First-principles data

Within LAK on r2SCAN geometries, an O atom (bonded to 1 In, 1 Ga and 1 Zn at 1.86 to 2.10 Å) in a-InGaZnO4 (cooling rate 3 K/ps) (defect-free quenched configuration #5) (remark: such values missed their lab check; a learned potential made the glass) is found to have a ¹⁷O quadrupole coupling constant (C_Q) of 2.57 MHz.